Compound, Symmetry, Case, Theory, Remark, Result
HCHO* on Ir(100), -, -, r2SCAN+rVV10//rev-vdW-DF2, the same calculation in rev-vdW-DF2 missed its lab check on binding energies, Gibbs free energy change on adsorption (harmonic) at 200 °C and 10 Pa -0.57 eV; Gibbs free energy change on adsorption (harmonic) at 300 °C and 10 Pa -0.30 eV; Gibbs free energy change on adsorption (harmonic) at 400 °C and 10 Pa -0.04 eV
initially clean TiN(100) surface with O added to a coverage of 22.4 × 10¹⁴ cm⁻², -, "recoil ejection of O from the surface, outermost O atom with 2 O-Ti bonds to the surface, recoil along the outward surface normal, 0.71 nm² cell, 0 K", r2SCAN molecular dynamics, not checked against measurements, "estimated residual outward kinetic energy of O after escape, for a recoil energy of 9.905 eV 0.28 eV; estimated residual outward kinetic energy of O after escape, for a recoil energy of 12.6 eV 3.26 eV"
zinc-blende GeSi, F-43m, "W on Ge's site, ordered model, charge -2, no free-carrier scattering, 1e20 defects/cm³", HSE06 (partly with r2SCAN force constants) + T-matrix and Boltzmann transport, "the same calculation in r2SCAN missed its lab check on dopants that give free carriers; from a small supercell, whose images affect the defect strongly; the real, disordered material conducts heat much less well", average defect scattering rate of 0.5 THz phonons from the force-constant difference alone 0.019 ns⁻¹; average defect scattering rate of 1 THz phonons from the force-constant difference alone 0.30 ns⁻¹; average defect scattering rate of 1.5 THz phonons from the force-constant difference alone 1.6 ns⁻¹; average defect scattering rate of 2 THz phonons from the force-constant difference alone 6.9 ns⁻¹; average defect scattering rate of 3 THz phonons from the force-constant difference alone 85 ns⁻¹; average defect scattering rate of 4 THz phonons from the force-constant difference alone 45 ns⁻¹
the reaction Al(N(CH3)2)2(Cp)* → Al(N(CH3)2)(Cp)* + N(CH3)2* on Al/Cu-terminated θ-CuAl2(101), -, -, rev-vdW-DF2, this method puts whole depositions too far uphill; the surface itself rearranges, reaction energy for separately adsorbed reactants and products -0.25 eV
interstitial H in amorphous In-Ga oxide (In:Ga = 1:2), -, 180-atom sample no. 7, DD-PBE0 + transition-state theory with r2SCAN prefactors, "a learned potential made the glass; the activation energy is too high, to judge by measurements", "common logarithm of the defect's diffusion coefficient in cm² s⁻¹, charge state +1, 100 °C -19.7; common logarithm of the defect's diffusion coefficient in cm² s⁻¹, charge state +1, 200 °C -16.0"
ZrSi2, Cmcm, migration of the oxygen interstitial, PBEsol on rescaled r2SCAN geometries, not checked against measurements; an unconverged hop may be higher, migration energy for three-dimensional diffusion excluding zero-point energy 1.17 eV; energy barrier to diffusion in 3D with zero-point vibrational energy from r2SCAN 1.15 eV
gaseous Ni(CO)2, -, name: dicarbonylnickel, PBE0-D3(BJ)//ωB97X-D3(BJ), the double hybrid and the other functionals disagree, adiabatic electron affinity 0.67 eV
α-Al2O3, -, "osmium-for-aluminum substitution, charge +1, spin 1, about C1 symmetry, nucleus: O with 3 Al at 1.87 to 2.04 Å and 1 Os at 1.94 Å, 1.94 Å from the atom with the most spin", r2SCAN on HSE06 geometries, "not fully relaxed; the sign means little, as η is near 1", CQ(¹⁷O) -3.17 MHz
wurtzite GaN, -, "complex formed by a fluorine-for-nitrogen substitution and a beryllium-for-gallium substitution, charge +1, Cs symmetry, local vibrational mode: the 4th highest of 5, in a phonon gap", r²SCAN, -, KE(defect Be)/KE(mode) 0.60; KE(N)/KE(mode) for N at 1.70 Å from defect Be (higher ratio of 2 such atoms) 0.12; kinetic energy distribution (KED) fraction for the more weakly contributing of 2 N atoms located 1.70 Å from the defect Be 0.06; fractional contribution to the kinetic energy of the mode from one nitrogen atom located 1.71 Å from the defect beryllium 0.05; inclination to the c axis of the motion of the beryllium atom in the defect 76 degrees
amorphous Ga2O3, -, "O atom (bonded to 3 Ga at 1.79 to 1.97 Å), melt-quench model no. 8, without defects", r²SCAN, such values missed their lab check; a learned potential made the glass, electric quadrupole coupling constant C_Q of the O-17 nucleus 3.11 MHz; η (EFG) 0.45
cathodic half-reaction [WOF5]⁻ + H⁺ + e⁻ → [WF5(OH)]⁻ in aqueous medium, -, -, PBE0-D3(BJ)/SMD//B3LYP-D4 with no outer waters, the same calculation in ωB97M-V/SMD missed its lab check; the method's mean absolute error on like measurements is 0.38 V, E⁰ vs. standard hydrogen electrode -0.54 V
MgF2(110), -, "ligand transfer F* + SiCl4 → Cl* + SiFCl3, which hands Cl to a top Mg atom (originally bonded to 5 F), 1.58 nm² cell", r2SCAN+rVV10, this method missed its lab check on barriers, energy barrier from the adsorbed state 0.70 eV; ETS − E_separated reactants -0.03 eV; reverse barrier height referenced to the adsorbed products 0.39 eV
PtAl2, Fm-3m, "free-standing 0.49 nm thick (100) film, 3 atomic layers, both faces Al-terminated, 300 K, current along [011]", PBEsol + non-self-consistent spin-orbit coupling on rescaled r2SCAN geometries, not checked against measurements, "ballistic conductance per unit width 4.56 G₀/nm; area-normalized ballistic conductance 0.719 ×10¹⁵ S/m²; conductance per unit cross section relative to bulk in the ballistic limit 0.840; bulk-normalized conductivity (CRTA, same τ as bulk) 0.784"
aqueous Si–Si hydrolysis of the silicon model cluster SiH2(SiH3)–SiH3, -, "direct mechanism in pure water, no adduct, 6 extra explicit H2O", ωB97M-V/SMD//B3LYP-D4, this method missed its lab check, "gas-phase electronic contribution to ΔG‡ at 25 °C 188.0 kJ/mol; ΔΔG‡_solv (continuum model, 25 °C) -109.2 kJ/mol; ZPE part of the Gibbs barrier (25 °C) -2.5 kJ/mol; thermal correction to ΔH‡ at 25 °C (ZPE not included) 1.8 kJ/mol; −TΔ‡S (25 °C) 41.2 kJ/mol"
wurtzite-type GaN with lithium substituted on 4.17% and tantalum on 4.17% of the cation sites, -, "single-domain, fully relaxed Ga44Li2Ta2N48 supercell, one special quasi-random structure", r2SCAN+rVV10, this method missed its lab check, "piezoelectric tensor component d33 3.3 pm/V; piezoelectric tensor component d31 -1.6 pm/V; piezoelectric tensor component d15 -3.2 pm/V; effective piezoelectric coefficient d33,f of a clamped film along c 2.42 pm/V"
Al4Sb3As, P-43m, "La on Al's site, an ordered alloy", r2SCAN+rVV10 with HSE06 band edges, a charge may not be stable, upper limit of the stable charge-state range 1 e; lowest stable charge state 0.00 e
4H-SiC, -, "complex formed by a gallium-for-silicon substitution and a chlorine-for-carbon substitution, most stable configuration of each charge state", HSE06, not checked against measurements, "minimum principal component of the elastic dipole tensor, charge state +2, Fermi level at the valence band maximum (positive for expansion) 13.6 eV; intermediate principal double-force moment of the defect (elastic dipole, positive = expansive), charge +2, Fermi level at the top of the valence band 21.0 eV; most positive principal value of the elastic dipole tensor for charge state +2, Fermi level pinned at the VBM (positive for an expansive defect) 24.0 eV"
"In-Ga-Zn oxide (amorphous, 1:2:1 metal atomic ratio)", -, "O vacancy holding one H (charge 0; as H on metal; the missing O was bonded to 1 In and 2 Ga; nearest metals Ga at 1.8 Å, Ga at 2.3 Å, Ga at 3.1 Å, In at 3.4 Å and Ga at 3.5 Å)", LAK on r2SCAN geometries, not checked against measurements; a learned potential made the glass; this form is never the stable one in HSE06, "root-mean-square width of the entire electron spin resonance spectrum arising from indium, gallium and hydrogen hyperfine interactions 165.8 mT; rms width of the whole ESR spectrum from In, Ga and H hyperfine coupling with the dominant nucleus omitted 4.9 mT; effective fraction of the ~170-atom cell over which the spin is delocalised (participation ratio) 0.019"
rutile GeO2, P42/mnm, "N on O's site, net spin 0 μB at charge +5 and 1 μB at charge +4, in a metastable form at charge +5", r²SCAN, it has rearranged away from the named sites; the same atoms are lower as another defect; an unsure charge correction; one charge would lose its carrier to a band; from an extrapolated curve; such values missed their lab check, "E_rel (q = +5, from the q = +4 geometry) 1.13 eV; Huang–Rhys factor S for relaxation in charge state +5 from the geometry of charge state +4 26"
non-crystalline In-Zn oxide of metal composition In:Zn = 2:1, -, "O atom (of a hydroxyl; neighbours In at 2.07 Å (which has 5 O), In at 2.15 Å (6 O); H at 0.989 Å; 0.99 Å from the defect) at interstitial H (charge +1; as a hydroxyl; nearest metals Zn at 2.4 Å, In at 2.6 Å, In at 2.7 Å, In at 2.7 Å and Zn at 3.0 Å), 1 eV broadening, energies calibrated against the measured ZnO peak", LAK with a full core hole on r2SCAN geometries, not checked against measurements; a learned potential made the glass; includes a lasting rearrangement of the glass, absorption cross-section at the only O K-edge peak 1.30 Mb
InP, F-43m, "Te on P's site at the P core of the 30° Shockley partial, Burgers vector 1/6⟨112⟩, line along ⟨110⟩, glide plane (111), core structure: glide set, with its core atoms paired along the line, one defect per 16.7 Å of line", dielectric-dependent r2SCAN hybrid on r2SCAN geometries, "the same calculation in r2SCAN missed its lab check in Si; includes the potential of a charged line, which depends on the cell", "defect–dislocation binding energy for q = +1, positive for attraction 0.10 eV"
amorphous In-Zn oxide (In:Zn = 1:1), -, "O atom (bonded to 3 In and 1 Zn; 3.20 Å from the defect) at interstitial H (charge -1; as a hydroxyl; nearest metals In at 2.6 Å, In at 2.7 Å, In at 3.2 Å, In at 3.2 Å and In at 3.4 Å)", r²SCAN, "not checked against measurements; a learned potential made the glass; it may ionize in a larger cell; metals trap two of the electrons, and in HSE06 such forms are almost never as stable as charge +1; without the cell's charged background, about 0.2 eV higher per unit of positive charge; with the core hole its sign may differ", initial-state O 1s core-level binding energy shift relative to the O average in the defect-free film 0.05 eV; initial-state O 1s core-level shift (CLS) from the same atom's binding energy in the pristine structure -0.35 eV
"Ru(cyclo[CH2CHCHCHCHCH]) on O-precovered Ru(10-15), O coverage 11.8 nm⁻²", -, cell cross-section 1.35 nm^2, RPBE//rev-vdW-DF2, "the same calculation in rev-vdW-DF2 missed its lab check on clean surfaces; the layer rearranges into a higher form than its reference, and a lower one may exist; the search may have missed a lower arrangement of the layer", "reaction energy of formation from solid ruthenium, gaseous CH4 and gaseous H2 8.12 eV"
bimolecular gas-phase insertion step SiCl2 + RuCl2(CO)3 → Ru(SiCl3)Cl(CO)3, -, -, CCSD(T)//ωB97X-D3(BJ) (ωB97X-V for some structures), "the same calculation in ωB97M-V missed its lab check on activation energies; its basis overbinds saddles with such heavy atoms, so the barrier is probably too low", enthalpy change at 298 K from the separated reactants to the singlet activated complex of step 2 of 2 -229.0 kJ/mol